Simulation summary

BEEF-vdW gives CuCa2O3 (space group No. 71) a DOS near E_F (about ±0.4 eV) of 0.132 states/eV per atom.
DFT (r2SCAN) predicts that SrMg6La5 (space group C2/m) has a DOS near E_F (about ±0.4 eV) of 0.996 states/eV per atom.
hybrid DFT (HSE06) gives ZnPtSr (space group No. 194) (remark: doubtful) a DOS near E_F (about ±0.4 eV) of 0.283 states/eV per atom.
hybrid DFT (HSE06) predicts that a Va_Ti (q = 0) center (13-fold site) in Bi2NiTi6 (space group No. 157) (27 atoms per supercell) has a DOS near E_F (about ±0.4 eV) of 0.704 states/eV per atom.